With DD-RSH-CAM, we obtain for Zr on B's site in zinc-blende BP in F-43m (remark: this method missed its lab check on levels) a zero-phonon line energy E_ZPL for capture of a hole by the defect with charge 0 of 1.62 eV.